DFT results

MgSiNSb (P3m1, #156)
functional: revPBE
remark: without LO-TO splitting
maximum zone-center phonon frequency (no LO-TO splitting): 823 cm^-1

Ca₃AsSb (Pmm2, #25), (001)-plane biaxial strain: +1%
functional: PBE
remark: without LO-TO splitting
maximum zone-center phonon frequency (no LO-TO splitting): 233 cm^-1

BAl₇N₈ (Pm, #6)
functional: PBE
remark: without LO-TO splitting
maximum zone-center phonon frequency (no LO-TO splitting): 937 cm^-1

Na₂OsS₄ (P6̄2m, #189)
functional: SevenNet-l3i5 (machine-learned potential)
remark: without LO-TO splitting
maximum zone-center phonon frequency (no LO-TO splitting): 360 cm^-1